## Ni2MnLa (space group R-3m)
r2SCAN meta-GGA results
density: 7.01 g/cm^3
signed distance to the hull of all other phases (positive above): 28 meV atom⁻¹
cohesive energy Ec: 4.37 eV atom⁻¹
D(EF): 0.56 per eV per atom